DFT results

- gas-phase formation of V(C<sub>2</sub>H<sub>5</sub>)Cl<sub>3</sub> and Al(C<sub>2</sub>H<sub>5</sub>)<sub>2</sub>Cl from VCl<sub>4</sub> and Al(C<sub>2</sub>H<sub>5</sub>)<sub>3</sub> via ligand exchange: ωB97X-D3(BJ) new V–C bond length in the first product 1.96 Å, Mayer bond order (MBO) of the newly formed V–C bond in the first product 1.10, net atomic charge of V in the first product by Hirshfeld partitioning 0.33 e, distance between the newly bonded Al and Cl atoms in the second product 2.11 Å, Mayer's bond order for the new aluminum-chlorine bond in the second-listed product 1.14, Hirshfeld charge at the Al center of the second product 0.56 e
- gaseous VEt4⁻, triplet, anion of: tetraethylvanadium: ωB97X-D3(BJ) r(V-C) (center to ligand) 2.112 Å, smallest angle subtended at vanadium by two bonded carbon atoms 109 deg, largest carbon–vanadium–carbon bond angle 110 deg